Compound & System & Method & Remark & Bader atomic charge of Hf [e] & Total Bader charge on the ligands [e] & Displacement of the Hf atom away from the surface [Å] & Shortest bond length between the Hf atom and the surface [Å] & Nb(Hf–surface), remaining \\
\hline
amorphous HfO2 with 6.7×10¹⁴ F atoms/cm² & top Hf atom (originally bonded to 5 F and 1 O) carrying 1 CO, 1.19 nm² supercell & r2SCAN+rVV10 & a state may be metastable; one patch of a glass that a learned potential made; the surface is metastable, as it has a lower form & 2.78 & 0.06 & -0.82 & 1.99 & 7 \\